compound	symmetry	theory	remark	energy of mixing from Au8Ga2Sb and Ag8Ga2Sb in the C2/m structure [meV/atom]
Ga2Au4Ag4Sb	C2/m, no. 12	PBEsol+D3(BJ)	doubtful: it includes the strain energy of another functional's geometry	-54.00